DFT results

Crystal, Space group, Case, Method, Remark, Result
Hf₂V₂C₃, I4/mmm, -, HSE, doubtful: it includes the strain energy of another functional's geometry, formation energy -0.6 eV/atom
TiSnS₂Se₂, P3̄m1, -, rev-vdW-DF2, -, shear modulus (Hill average) 19.42 GPa; Young's modulus (Hill average) 49.27 GPa; elastic constant C11 112.5 GPa; elastic constant C12 28.70 GPa; elastic constant C13 13.89 GPa; elastic constant C33 35.25 GPa
cadmium(II) selenide, Fm3̄m, +2.4% biaxial (110) strain at constant perpendicular cell length, MS2, -, "density of states within about 0.2 eV of the Fermi level 0.217 states/eV per atom; mean Fermi velocity 3.282 10⁵ m/s; energy relative to the unstrained cell 11.93 meV/atom; mean in-plane stress, positive in tension 3.394 GPa"
Li₂MoOF₅, Cm, -, PET-OMat-S (machine-learned potential), without LO-TO splitting, highest zone-center phonon 879 cm-1
ordered Mg₀.₇₅Zn₀.₂₅O, P6̄m2, +1.5% biaxial (0001) strain at constant perpendicular cell length, LAK, -, "energy relative to the unstrained cell 4.698 meV/atom; mean in-plane stress, positive in tension 4.586 GPa"
Ba₂SrWO₆, Fm3̄m, keeping the Ba₂CaWO₆ lattice, PET-OMat-S (machine-learned potential), -, lowest optical phonon at the zone centre (negative if imaginary) -145.6 cm⁻¹
BeCdGeS₄, I4̄, -, MACE-MPA-0+D3(BJ) (machine-learned potential), -, shear modulus (Hill average) 24.88 GPa; Young's modulus (Hill average) 64.33 GPa; elastic constant C11 75.68 GPa; elastic constant C12 36.46 GPa; elastic constant C13 44.14 GPa; elastic constant C33 65.02 GPa
TiAuZn2, F-43m, -, PBEsol+DMFT, -, computed band gap 0.0 eV
GaAl₂As₃, Imm2, at a pressure of 3 GPa, GFN1-xTB (tight binding), -, volume 22 Å³/atom
NaAlSe₂, C2/c, -1.6% (001) biaxial strain, PET-OMat-S+D3(BJ) (machine-learned potential), doubtful: it relaxed to a cell whose proportions differ from the given one's by over 8%, "energy relative to the unstrained cell 1.765 meV/atom; mean in-plane stress, positive in tension -0.777 GPa"
BeMg₃STe₃, R3m, -, PET-OMat-S (machine-learned potential), -, shear modulus (Hill average) 16.98 GPa; Young's modulus (Hill average) 44.96 GPa; elastic constant C11 68.96 GPa; elastic constant C12 34.90 GPa; elastic constant C13 25.88 GPa; elastic constant C33 72.02 GPa
Rb₂Au₂Se₃S, Amm2, -, r²SCAN, -, electron effective mass 0.67 m_e